DFT results

optB88-vdW predicts that ordered Ta₀.₂₅Nb₁.₇₅Pt [I4mm] (remark: doubtful: it includes the strain energy of another functional's geometry) has an energy of mixing from Nb2Pt and Ta2Pt in the P4/nmm structure of 5.299 meV/atom.